1. tetragonal ZnSO4 [I-4]: PBE theoretical direct band gap 5.265 eV